* the reaction Ru(PF3)5* → Ru(PF3)4* + PF3* on Ru(0001) precovered with 5.7 NH per nm², 1.59 nm² cell: harmonic transition-state theory on RPBE//rev-vdW-DF2 (remark: only an estimate, as no saddle converged; may be too fast, as any rise to the separated fragments isn't counted; the reactant is unbound in this method, so this means little) log10 of the rate constant of the forward reaction in s⁻¹ at 200 °C -0.2, log10 of the rate constant of the forward reaction in s⁻¹ at 300 °C 2.3, log10 of the rate constant of the forward reaction in s⁻¹ at 400 °C 4.0
* the reaction Ir(cyclo[C(CH2)CHCHCHCH])(chd)* → Ir(chd)* + cyclo[C(CH2)CHCHCHCH]* on Ir(100), chd: 1,3-cyclohexadiene: harmonic transition-state theory on rev-vdW-DF2 (remark: this method missed its lab check on barriers; an adsorbate's ring lies on the surface, and has nearly left its metal; the barrier may be far too high, as the path may not begin at the reactant's lowest pose) log10 of the rate constant of the forward reaction in s⁻¹ at 200 °C -0.9, log10 of the rate constant of the forward reaction in s⁻¹ at 300 °C 1.4, log10 of the rate constant of the forward reaction in s⁻¹ at 400 °C 3.0
* the reaction H2O2* → 2 OH* on Rh(111) precovered with 9.9 CO per nm², 1.01 nm² cell: harmonic transition-state theory on rev-vdW-DF2 (remark: this method missed its lab check on clean surfaces' barriers) log10 of the rate constant of the forward reaction in s⁻¹ at 200 °C 11.0, log10 of the rate constant of the forward reaction in s⁻¹ at 300 °C 11.3, log10 of the rate constant of the forward reaction in s⁻¹ at 400 °C 11.4, log10 of the backward rate constant in site⁻¹ s⁻¹ at 300 °C and unit coverages -8.0
* MoO2Cl2* → MoO2Cl* + Cl* on Si-terminated Mo3Si(110) with 8.9 Si/nm² preadsorbed, supercell area of 1.35 nm²: harmonic transition-state theory on RPBE//rev-vdW-DF2 (remark: an adsorbed state may be short-lived; no saddle, as the path falls straight to the products; may be too fast, as any rise to the separated fragments isn't counted) log10 of the rate constant of the forward reaction in s⁻¹ at 200 °C 10.6, log10 of the rate constant of the forward reaction in s⁻¹ at 300 °C 10.9, log10 of the rate constant of the forward reaction in s⁻¹ at 400 °C 11.1
* the reaction Mo(NH)F4* + H* → Mo(NH)F3* + HF* on Mo/N-terminated β-Mo2N(001): harmonic transition-state theory on rev-vdW-DF2 (remark: this method missed its lab check on barriers; only an estimate, as no saddle converged) log10 of the forward rate constant in site⁻¹ s⁻¹ at 200 °C and unit coverages -7.6, log10 of the forward rate constant in site⁻¹ s⁻¹ at 300 °C and unit coverages -3.9, log10 of the forward rate constant in site⁻¹ s⁻¹ at 400 °C and unit coverages -1.2
* the reaction CH3CCH* → CH2CCH* + H* on Al/Cu-terminated θ-CuAl2(101): harmonic transition-state theory on RPBE//rev-vdW-DF2 log10 of the rate constant of the forward reaction in s⁻¹ at 200 °C -3.6, log10 of the rate constant of the forward reaction in s⁻¹ at 300 °C -0.7, log10 of the rate constant of the forward reaction in s⁻¹ at 400 °C 1.3, log10 of the backward rate constant in site⁻¹ s⁻¹ at 300 °C and unit coverages 3.9, log10 of the reactive sticking probability at 300 °C -7.9
* reaction AlH3(N(CH3)3)* → AlH3* + N(CH3)3* on Al-terminated RuAl(100) precovered with 2.5 acac per nm², 1.61 nm² cell, acac: acetylacetonate: harmonic transition-state theory on RPBE//rev-vdW-DF2 (remark: the barrier may be too high, as the path starts above the reactants' lowest state; may be too fast, as any rise to the separated fragments isn't counted; the reactant is unbound in this method, so this means little) log10 of the rate constant of the forward reaction in s⁻¹ at 200 °C 9.3, log10 of the rate constant of the forward reaction in s⁻¹ at 300 °C 10.1, log10 of the rate constant of the forward reaction in s⁻¹ at 400 °C 10.7
* elementary step SiH3CH3* → SiH2CH3* + H* on CoSi(100) (Co/Si termination, CO precoverage 3.4 nm⁻²), supercell area of 1.17 nm²: harmonic transition-state theory on optB88-vdW//rev-vdW-DF2 (remark: the same calculation in rev-vdW-DF2 missed its lab check on clean surfaces' barriers) log10 of the rate constant of the forward reaction in s⁻¹ at 200 °C 11.1, log10 of the rate constant of the forward reaction in s⁻¹ at 300 °C 11.5, log10 of the rate constant of the forward reaction in s⁻¹ at 400 °C 11.8, log10 of the backward rate constant in site⁻¹ s⁻¹ at 300 °C and unit coverages 10.2, log10 of the reactive sticking probability at 300 °C, assuming no blocking by the layer 0.0
* the reaction ZrCp2Cl* → ZrCpCl* + (Cp)* on Al-terminated D023-ZrAl3(110): harmonic transition-state theory on optB88-vdW//rev-vdW-DF2 (remark: the same calculation in rev-vdW-DF2 missed its lab check on barriers; the barrier may be far too high, as the path may not begin at the reactant's lowest pose) log10 of the rate constant of the forward reaction in s⁻¹ at 200 °C 4.6, log10 of the rate constant of the forward reaction in s⁻¹ at 300 °C 6.1, log10 of the rate constant of the forward reaction in s⁻¹ at 400 °C 7.2, log10 of the backward rate constant in site⁻¹ s⁻¹ at 300 °C and unit coverages 3.9
* reaction Ni(Me-amd)* + H* → Ni* + HMe-amd* on Al-terminated Ni2Al3(10-11), HMe-amd: N,N'-dimethylacetamidine, Me-amd: N,N'-dimethylacetamidinate: harmonic transition-state theory on rev-vdW-DF2 (remark: this method missed its lab check on barriers) log10 of the forward rate constant in site⁻¹ s⁻¹ at 200 °C and unit coverages -4.7, log10 of the forward rate constant in site⁻¹ s⁻¹ at 300 °C and unit coverages -1.8, log10 of the forward rate constant in site⁻¹ s⁻¹ at 400 °C and unit coverages 0.2, log10 of the backward rate constant in site⁻¹ s⁻¹ at 300 °C and unit coverages 3.3
* dissociation of adsorbed HCOOH into adsorbed HCOO and H on C6H6-precovered Mo(321) (1.2 C6H6 per nm²), supercell area of 1.67 nm²: harmonic transition-state theory on r2SCAN+rVV10//rev-vdW-DF2 (remark: the same calculation in rev-vdW-DF2 missed its lab check on clean surfaces' barriers) log10 of the rate constant of the forward reaction in s⁻¹ at 200 °C 8.6, log10 of the rate constant of the forward reaction in s⁻¹ at 300 °C 9.2, log10 of the rate constant of the forward reaction in s⁻¹ at 400 °C 9.7, log10 of the backward rate constant in site⁻¹ s⁻¹ at 300 °C and unit coverages -4.7
* dissociation of adsorbed SiHOCH3 into adsorbed SiOCH3 and adsorbed H on the Si-terminated (021) surface of ZrSi2 (c < a < b setting): harmonic transition-state theory on RPBE//rev-vdW-DF2 (remark: the barrier may be too low, as DFT didn't follow the whole path) log10 of the rate constant of the forward reaction in s⁻¹ at 200 °C 13.0, log10 of the rate constant of the forward reaction in s⁻¹ at 300 °C 13.1, log10 of the rate constant of the forward reaction in s⁻¹ at 400 °C 13.1, log10 of the backward rate constant in site⁻¹ s⁻¹ at 300 °C and unit coverages 3.8